DD-PBE0 on HSE06 geometries predicts that a complex of a vacant oxygen site and an aluminum atom occupying a tin lattice site (VO–AlSn) in rutile SnO2 (space group P42/mnm) (charge +2, spin 1/2, about Cs symmetry, nucleus: Sn with 6 O at 2.04 to 2.13 Å, 4.61 Å from the atom with the most spin, mean of 2 alike) (remark: the isotropic part lacks core polarization) has a Fermi contact term of the ¹¹⁹Sn hyperfine interaction of 28.8 MHz and an anisotropic ¹¹⁹Sn hyperfine coupling constant b (A∥ = a + 2b) of -2.18 MHz.